Computed values

Formula & Symmetry & System & Method & D(E) averaged from about 0.2 eV below to about 0.2 eV above E_F [states/eV per atom] \\
\hline
Nb2W2Mo & No. 12 & (100)-oriented surface, 19.4 Å thick & DFT-PBEsol & 0.577 \\